DFT results

crystal; system; method; remark; core-level Mg 2p3/2 binding energy (from the vacuum level of the adsorbate-free surface, calibrated to one measured line) [eV]
bare MgO(100) surface; "surface Mg atom (bonded to H and 5 O; 0.1 Å above the adsorbate-free surface's top heavy atom; one of 3 alike) beside reacted trisilylamine (rearranged), surface concentration Γ = 0.71 nm⁻²"; PBEsol ΔSCF on r²SCAN+rVV10 geometries; "its lab check passed, but had no case like this; its calibration, in a metal, may not carry over; other products may be lower"; 53.41